First-principles data

With HSE06 on r2SCAN geometries, we obtain for a Zn atom (bonded to 4 O; 2.87 Å from the defect) at interstitial H (charge +1; as a hydroxyl; nearest metals Ga at 2.2 Å, Ga at 2.4 Å, Zn at 2.5 Å, Zn at 2.7 Å and Zn at 2.9 Å) in amorphous Ga-Zn oxide (Ga:Zn = 1:2) (remark: such values missed their lab check; a learned potential made the glass) a ⁶⁷Zn quadrupole coupling constant (C_Q) of -25.0 MHz.